DFT results

PET-OMat-S (machine-learned potential) gives Ca2PdAu (Fm-3m, No. 225) an energy of formation of -0.74 eV/atom.

DFT (LDA) predicts that Ca3AlAsO3 (P63/mmc, No. 194) has an energy of formation of -2.44 eV/atom.

MS2 predicts that Pb2AlTaO6 (Fm-3m, No. 225) (remark: doubtful: it includes the strain energy of another functional's geometry) has an energy of formation of -2.21 eV/atom.

DFT-r2SCAN gives Ta2InC (R3m) an energy of formation of -0.49 eV/atom.

DFT-r2SCAN gives TaRh (P4/mmm, No. 123) an energy of formation of -0.50 eV/atom.

DFT (LDA) predicts that Bi4S3O4 (Amm2, No. 38) has an energy of formation of -1.09 eV/atom.

DFT-r2SCAN predicts that Ag4SrAs2 (R-3m, No. 166) has an energy of formation of -0.39 eV/atom.

DFT (LDA) gives TiCoCuAl (Pmmm, No. 47) (remark: doubtful: it includes the strain energy of another functional's geometry) an energy of formation of -0.38 eV/atom.

BEEF-vdW predicts that Ta3VO10 (P1, No. 1) has an energy of formation of -2.70 eV/atom.

DFT-HSE06 gives TaW2Mo3 (P4/mmm, No. 123) an energy of formation of -0.11 eV/atom.

MACE-MPA-0 (machine-learned potential) gives Ti6In2C (P4/mmm, No. 123) an energy of formation of -0.36 eV/atom.

DFT-r2SCAN gives InGaSb2 (P2/m) an energy of formation of 0.07 eV/atom.

r2SCAN+SOC gives Sr2Zn3Al (Cm) an energy of formation of -0.26 eV/atom.

RPA@r2SCAN gives La2PtTe (R-3m, No. 166) an energy of formation of -1.38 eV/atom.

SevenNet-l3i5 (machine-learned potential) predicts that Li2SiSe3 (Imm2, No. 44) has an energy of formation of -0.86 eV/atom.

DFT-PBEsol predicts that CaTi2O4 (Cmcm) has an energy of formation of -3.07 eV/atom.

DFT (LDA) predicts that In2AlSb3 (Cm) (remark: doubtful: it includes the strain energy of another functional's geometry) has an energy of formation of 0.00 eV/atom.

DFT-PBEsol predicts that Ca2LaNbO6 (R-3, No. 148) has an energy of formation of -3.09 eV/atom.

DFT-PBEsol gives TaIrAu (Imm2) an energy of formation of -0.36 eV/atom.

DFT-HSE06 gives TaRu2Ti (Fm-3m, No. 225) (remark: doubtful: it includes the strain energy of another functional's geometry) an energy of formation of -0.75 eV/atom.

DFT-HSE06 predicts that LaMn2Si2 (I4/mmm) (remark: doubtful) has an energy of formation of -0.58 eV/atom.

In experiments on K2SnCl6 (cubic, Fm-3m), the formation enthalpy is -1482 kJ/mol. DFT-PBEsol predicts that K2SnCl6 (P-3m1) has an energy of formation of -1.51 eV/atom.

MS-PBEl gives TaNbGaB (Cm, No. 8) an energy of formation of -0.46 eV/atom.

DFT-r2SCAN gives Na2InGaTe4 (I-4) an energy of formation of -0.73 eV/atom.

DFT-HSE06 predicts that MgAs3P (Pc, No. 7) has an energy of formation of -0.30 eV/atom.

DFT (LDA) predicts that AgCu (P4/nmm, No. 129) has an energy of formation of 0.07 eV/atom.

optB88-vdW gives CaCdC2N4 (R-3m) (2 + 2 superlattice) (remark: doubtful: it includes the strain energy of another functional's geometry) an energy of formation of -0.60 eV/atom.

WC predicts that HgN2 (C2/m, No. 12) (remark: doubtful: it includes the strain energy of another functional's geometry) has an energy of formation of 0.13 eV/atom.

PET-OMAD-S (machine-learned potential) gives Ba2BN2I (R-3m, No. 166) an energy of formation of -1.34 eV/atom.

MACE-MPA-0 (machine-learned potential) gives ZrIr2Ga (P4/mmm, No. 123) an energy of formation of -0.69 eV/atom.

DFT-r2SCAN gives Zr5TiN6 (P-3m1, No. 164) an energy of formation of -1.92 eV/atom.

DFT-HSE06 predicts that Cu5Al (P-62m, No. 189) (remark: doubtful: it includes the strain energy of another functional's geometry) has an energy of formation of -0.13 eV/atom.